HSE06 predicts that the (010) surface of Ga2Si2O7 (space group P21/c) (4.7 Å film) has a nearest-neighbor distance averaged over all atoms of 1.703 angstrom, a separation of the film's two opposite outermost atomic planes of 3.767 angstrom and a min. internuclear distance of 1.631 angstrom. r²SCAN predicts that the (001) surface of MgHf2S4 (space group C2/m) (11.0 Å film) has a nearest-neighbor distance averaged over all atoms of 2.442 angstrom, a separation of the film's two opposite outermost atomic planes of 10.54 angstrom and a min. internuclear distance of 2.290 angstrom.